Calculated properties

Hf3Zr3IrSb2 (P31m), neutral Zr antisite on the Hf site, 27 atoms per supercell by DFT-LDA -> density of electronic states g(E) within roughly 0.4 eV on either side of the Fermi level 0.784 states/eV per atom
(101) IrNi4 surface (I4/m), slab thickness = 9.0 Å by DFT (PBEsol) -> density of electronic states g(E) within roughly 0.2 eV on either side of the Fermi level 1.828 states/eV per atom, spin polarisation in the vicinity of the Fermi level -19.68 %, largest on-site spin moment 0.517 Bohr magnetons
K2FeGeTe4 (I-42m), neutral K monovacancy, 32 atoms per supercell by HSE06 hybrid DFT -> computed largest eigenvalue gap in the neighborhood of the Fermi level 0.217 eV, total magnetization of the cell 17 Bohr magnetons, largest on-site spin moment 3.725 Bohr magnetons
In2AlN2As (Imm2), Ge substitutional on In, 1 out of 10 by r2SCAN meta-GGA -> a 3.691 angstrom, b 10.56 angstrom, unit-cell edge length c 5.235 angstrom, average distance from the impurity site to the 3 nearest atoms 1.947 angstrom, lattice volume change on a per-atom basis -1.244 %
CaPbSn2Te2S2 (Imma) by HSE06 hybrid DFT (remark: doubtful: it includes the strain energy of another functional's geometry) -> excess enthalpy over a mechanical mixture of Imma CaPbSn2Te4 and Imma CaPbSn2S4 88.88 meV/atom
Sc2AsSb (R-3m), Sn substitutional on Sb, 1 out of 7 by r2SCAN meta-GGA -> substitutional energy 1.34 eV
Ga6AlAsSb6 (R3m), neutral Al antisite on the Sb site (site 5 of 6), 42 atoms per supercell by GAM -> density of electronic states g(E) within roughly 0.4 eV on either side of the Fermi level 0.182 states/eV per atom
IrPt2Ni3Al6 (P4mm), neutral Ni monovacancy (next to 8 Al, 1 Ir and 5 Ni), 48 atoms per supercell by r2SCAN meta-GGA -> mean outward displacement of first-shell atoms from the defect site -0.033 angstrom, largest displacement magnitude among host-lattice atoms 0.208 angstrom
Hg4SSe3 (Pmm2), As substituting for Se (site 1 of 2), 1 in 12 by r2SCAN meta-GGA -> substitutional energy 1.21 eV
(010) Cd5S3Se2 surface (Cm), slab thickness = 8.4 Å by r2SCAN meta-GGA -> E_surf 0.40 J/m^2
Ba2NiSbO6 (Fm-3m) by r2SCAN meta-GGA -> density of electronic states g(E) within roughly 0.4 eV on either side of the Fermi level 0.183 states/eV per atom, G_VRH 92.61 GPa, Hill Young's modulus E_H 231.2 GPa, elastic constant C11 248.2 GPa, elastic constant C12 105.2 GPa, elastic constant C44 110.1 GPa
La3GaO (R-3m), S substitutional on O, 1 out of 7 by r2SCAN meta-GGA -> a 7.169 angstrom, unit-cell edge length c 8.787 angstrom, average distance from the impurity site to the 6 nearest atoms 2.697 angstrom, lattice volume change on a per-atom basis 3.783 %
(100) Bi2O2S surface (Pnnm), slab thickness = 7.6 Å by DFT (PBEsol) -> E_vac − E_CBM 3.34 eV
CaTi2O4 (Cmcm) by MS0 -> density of electronic states g(E) within roughly 0.4 eV on either side of the Fermi level 0.381 states/eV per atom
wurtzite-stannite Cu2ZnGeS4 (Pmn21), V substituting for Cu, 1 in 8 by TM -> total magnetization of the cell 3.925 Bohr magnetons, largest on-site spin moment 2.492 Bohr magnetons
Ba3PtO4 (I4/mmm), Li substitutional on Pt, 1 out of 4 by DFT-LDA -> computed largest eigenvalue gap in the neighborhood of the Fermi level 1.761 eV, computed energy gap between occupied and unoccupied states 0.000 eV
HfNb2P (Cmcm), Zr substitutional on Hf, 1 out of 6 by AM05 -> density of electronic states g(E) within roughly 0.4 eV on either side of the Fermi level 0.526 states/eV per atom
1T-SiTe2 (P-3m1), Cd substituting for Si, 1 in 9 by HSE06 hybrid DFT (remark: doubtful) -> density of electronic states g(E) within roughly 0.4 eV on either side of the Fermi level 0.298 states/eV per atom
(0001) Fe3Ir surface (R-3m), slab thickness = 3.4 Å by DFT (PBEsol) -> density of electronic states g(E) within roughly 0.2 eV on either side of the Fermi level 1.187 states/eV per atom, spin polarisation in the vicinity of the Fermi level -30.02 %, largest on-site spin moment 2.948 Bohr magnetons
CsRb3Zn2Sn2 (Pm), Ga substitutional on Zn, 1 out of 8 by DFT (PBEsol) (remark: doubtful: the moment doesn't fit the electron count, so bands are partly filled on this k-mesh) -> total magnetization of the cell 0.750 Bohr magnetons, largest on-site spin moment 0.082 Bohr magnetons
CsK3Mg2Pb2 (Pm) by PET-OMat-S (machine-learned potential) -> ΔH_f -0.13 eV per atom
Ba2CaAu (P4mm) by DFT (PBEsol) -> density of electronic states g(E) within roughly 0.4 eV on either side of the Fermi level 1.025 states/eV per atom
Ba5Rh2Au (Fmmm), neutral native Rh interstitial, 32 atoms per supercell by DFT-LDA -> density of electronic states g(E) within roughly 0.4 eV on either side of the Fermi level 0.638 states/eV per atom
PtPdV6Si3Ge (Pm) by HISS -> computed band gap 0.00 eV
Ag2Cu4As2Se3S5 (Cm) by r2SCAN meta-GGA -> average distance d_avg from S to the 4 nearest atoms 2.340 angstrom, average distance d_avg from Se to the 4 nearest atoms 2.462 angstrom
LuAlO3 (Imma), neutral Lu monovacancy, 40-atom supercell, referenced to the pure elements by HSE06 hybrid DFT (remark: doubtful: it includes the strain energy of another functional's geometry) -> energy of formation 14.03 eV
HfCoSi2 (Cmcm) by DFT (PBEsol) -> bulk modulus 180 GPa
AlB2-type MgB2 (P6/mmm), Na substituting for Mg, 1 in 8 by DFT (PBEsol) -> substitutional energy 1.79 eV
Ti7WO16 (P1) by r2SCAN meta-GGA -> mass per unit volume 5.464 g/cm³, mean nearest-neighbour (NN) spacing 1.943 angstrom, a 6.333 angstrom, b 6.884 angstrom, unit-cell edge length c 6.886 angstrom, average distance d_avg from Ti to the 7 nearest atoms 2.034 angstrom
Ti2RhN (R-3m), C substituting for N, 1 in 7 by HSE06 hybrid DFT -> substitutional energy 1.52 eV
Mo4S5Se2Te, neutral Se monovacancy (site 2 of 2) in a sheet, 36 atoms per supercell by r2SCAN+rVV10 (remark: doubtful) -> valence band maximum below the vacuum level 5.46 eV
RbMnSe2 (I-4m2), neutral Rb monovacancy, 36-atom supercell, referenced to the pure elements by r2SCAN meta-GGA -> energy of formation 2.92 eV